{"compound": "cubic gallium arsenide", "system": "Li at the Ga position, charge -2, atom: As with 3 Ga at 2.40 to 2.41 Å and 1 Li at 2.42 Å, 2.4 Å from the defect", "method": "HSE06 ΔSCF on r2SCAN geometries", "remark": "such values missed their lab check; one k-point can split like atoms by about 0.3 eV", "As 3d core-level binding energy shift from the defect-free crystal [eV]": -1.09}
{"compound": "Al2O3 on As-terminated In0.5Ga0.5As(001)", "system": "As atom (bonded to 1 H at 1.51 Å, 1 Al at 2.44 Å, 1 Ga at 2.53 Å and 1 In at 2.65 Å; bonded to the added H; 1.4 Å into the In0.5Ga0.5As from the interface) at a regular As-As bond with added H (charge +1; 1.4 Å into the In0.5Ga0.5As from the interface) in a stack", "method": "HSE06 ΔSCF", "remark": "atoms' shifts narrowly missed their lab check; one small model of the interface; the alloy is an ordered stand-in", "As 3d core-level shift relative to the same atom in the defect-free structure [eV]": 0.52}